Calculations on a (10-2)-oriented surface of monoclinic O<sub>3</sub>PRb in P2<sub>1</sub>/c with r²SCAN yield an ionization energy of 5.84 eV.
Calculations on orthorhombic B<sub>2</sub>C<sub>2</sub>Mg in Pnnm with HSE yield a computed band gap of 2.20 eV.
Calculations on monoclinic BaI<sub>6</sub>KMgNa in Cc with r²SCAN yield a density of 3.68 g/cm³, an energy above competing phases of 33 meV/atom and a cohesive energy of 2.92 eV/atom.
Calculations on monoclinic HfO<sub>2</sub> in C2/m with r²SCAN yield a formation energy of -3.72 eV per atom. Experimentally, HfO2 (phase not stated) has a formation enthalpy of -1113.7 kJ/mol, or -3.8476 eV/atom.
Calculations on tetragonal Hg<sub>5</sub>Pd<sub>3</sub>Te in I-4m2 with r2SCAN+rVV10 yield a formation energy of -0.19 eV per atom.
Calculations on a (210)-oriented surface of cubic CsGe<sub>2</sub>Li in Fd-3m with r²SCAN (remark: perhaps lowered by a distortion) yield a surface energy of 0.35 J/m².
Calculations on orthorhombic AuBiRb<sub>2</sub> in Cmcm with r2SCAN+rVV10 yield a magnetic moment of 0.00 μB per atom.
Calculations on hexagonal AuBiHfTe<sub>4</sub> in P6<sub>3</sub>mc with r2SCAN+rVV10 yield a volume of 31.5 Å³ per atom.